With PBEsol ΔSCF on r2SCAN+rVV10 geometries, we obtain for a surface Cu atom (bonded to 8 Cu, and to Si of the adsorbate; level with the adsorbate-free surface's top heavy atom) beside reacted SiH2Cl2 (split into ClH2Si (on Cu) and Cl (on Cu)) on clean (100) surface of copper (adsorbed at an areal density of 0.99/nm²) (remark: its lab check passed, but had no case like this; other products may be lower) a Cu 2p3/2 BE (vs. EF, one-point calibration to experiment) of 933.06 eV and a Cu 2p3/2 BE shift from the substrate signal of 0.25 eV.